| Formula | Space group | System | Method | Result |
|---|---|---|---|---|
| cubic TaRu<sub>2</sub>Zn | Fm-3m | partner: sapphire(0001) | DFT-r2SCAN | work of adhesion on sapphire(0001) (r2SCAN) 1.29 J m⁻²; interface energy γ<sub>int</sub> on (0001) sapphire from r²SCAN 3.03 J m⁻² |
| orthorhombic Ta<sub>3</sub>MoNi<sub>2</sub>B<sub>4</sub> | Pmm2 | partner: sapphire(0001) | DFT-r2SCAN | work of adhesion on sapphire(0001) (r2SCAN) 3.36 J m⁻²; W<sub>adh</sub>/(2γ_film) on a sapphire(0001) substrate calculated with r²SCAN 0.40 |
| orthorhombic HfMoNiB<sub>2</sub> | Imm2 | partner: sapphire(0001) | DFT-r2SCAN | work of adhesion on sapphire(0001) (r2SCAN) 2.61 J m⁻²; W<sub>adh</sub>/(2γ_film) on a sapphire(0001) substrate calculated with r²SCAN 0.38 |
| Zr2OsZn | Fm-3m | partner: sapphire(0001) | DFT-r2SCAN | work of adhesion on sapphire(0001) (r2SCAN) 3.20 J m⁻²; W<sub>adh</sub>/(2γ_film) on a sapphire(0001) substrate calculated with r²SCAN 0.88 |
| hexagonal Hf<sub>3</sub>V<sub>3</sub>BeGe<sub>2</sub> | P-62m | partner: sapphire(0001) | DFT-r2SCAN | work of adhesion on sapphire(0001) (r2SCAN) 1.38 J m⁻²; W<sub>adh</sub>/(2γ_film) on a sapphire(0001) substrate calculated with r²SCAN 0.29; interface energy γ<sub>int</sub> on (0001) sapphire from r²SCAN 2.86 J m⁻² |
| orthorhombic YTa<sub>2</sub>N<sub>4</sub> | Cmcm | - | DFT-r2SCAN | work of adhesion on sapphire(0001) (r2SCAN) 1.59 J m⁻²; W<sub>adh</sub>/(2γ_film) on a sapphire(0001) substrate calculated with r²SCAN 0.42 |
| rhombohedral YZr<sub>4</sub>N<sub>2</sub> | R-3m | partner: sapphire(0001) | DFT-r2SCAN | work of adhesion on sapphire(0001) (r2SCAN) 1.36 J m⁻² |
| orthorhombic Hf<sub>3</sub>Ta<sub>5</sub>C<sub>4</sub> | Pmc2<sub>1</sub> | partner: sapphire(0001), face: (1 0 2) | DFT-r2SCAN | work of adhesion on sapphire(0001) (r2SCAN) 2.71 J m⁻² |
| monoclinic HfTa<sub>5</sub>Ni<sub>6</sub>Al<sub>6</sub> | Cm | partner: sapphire(0001) | DFT-r2SCAN | work of adhesion on sapphire(0001) (r2SCAN) 2.78 J m⁻² |
| B2 NiAl | Pm-3m | - | DFT-r2SCAN | work of adhesion on sapphire(0001) (r2SCAN) 1.63 J m⁻²; interface energy γ<sub>int</sub> on (0001) sapphire from r²SCAN 2.42 J m⁻²; W<sub>adh</sub>/(2γ_film) on a sapphire(0001) substrate calculated with r²SCAN 0.38 |
| Hf5CuSn3 | P63/mcm | partner: sapphire(0001) | DFT-r2SCAN | work of adhesion on sapphire(0001) (r2SCAN) 2.72 J m⁻² |
| orthorhombic TaVC | Pnma | partner: sapphire(0001) | DFT-r2SCAN | work of adhesion on sapphire(0001) (r2SCAN) 1.92 J m⁻²; W<sub>adh</sub>/(2γ_film) on a sapphire(0001) substrate calculated with r²SCAN 0.28; interface energy γ<sub>int</sub> on (0001) sapphire from r²SCAN 3.38 J m⁻² |
| tetragonal Zr<sub>6</sub>CuSn<sub>2</sub> | I4/mcm | - | DFT-r2SCAN | work of adhesion on sapphire(0001) (r2SCAN) 2.10 J m⁻²; W<sub>adh</sub>/(2γ_film) on a sapphire(0001) substrate calculated with r²SCAN 0.60 |
| YRe4Si2 | Cmmm | partner: sapphire(0001) | DFT-r2SCAN | work of adhesion on sapphire(0001) (r2SCAN) 1.64 J m⁻²; W<sub>adh</sub>/(2γ_film) on a sapphire(0001) substrate calculated with r²SCAN 0.47 |